{"compound": "bixbyite indium oxide", "space_group": "Ia-3", "system": "Zn dopant on an In site (ZnIn), charge +1, spin 1, on the In site with 6 O at a mean 2.19 Å, about C2 symmetry, nucleus: In with 6 O at 2.12 to 2.27 Å, 2.27 Å from the atom with the most spin, mean of 2 alike", "method": "PBEsol on HSE06 geometries", "remark": "a lower, rearranged state exists", "NQCC of ¹¹⁵In [MHz]": 154, "Voronoi atomic spin population ρ [electrons]": -0.004}
{"compound": "InGaZnO4", "space_group": "P2/m", "system": "Mg on Zn's site next to interstitial F, Ga and Zn ordered in rows, charge 0, spin 1/2, about C1 symmetry, nucleus: In with 6 O at 2.16 to 2.23 Å, 5.09 Å from the atom with the most spin", "method": "r2SCAN on HSE06 geometries", "remark": "a lower, rearranged state exists", "NQCC of ¹¹⁵In [MHz]": 184, "Voronoi atomic spin population ρ [electrons]": -0.001}